LuInGa2O6 (space group R3) was studied in GGA-PBE, where its density equals 7.413 g/cm³, its mean distance to the nearest neighbour equals 2.055 Å, its lattice constant a equals 5.352 Å, its lattice constant c equals 14.23 Å and its mean distance from the Lu site to its 6 nearest neighbours equals 2.216 Å.
Within r2SCAN meta-GGA, CaSrSn2O6 (space group #225) is found to have an electron effective mass of 0.24 electron masses.